Calculated properties

crystal, symmetry, system, method, remark, E_f [eV]
Na10SrSn12, I-43m, "neutral vacancy on the sodium sublattice (V(Na)) (16-fold site), 46-atom cell, from the pure elements", vdW-DF-C09, doubtful: it includes the strain energy of another functional's geometry, 1.78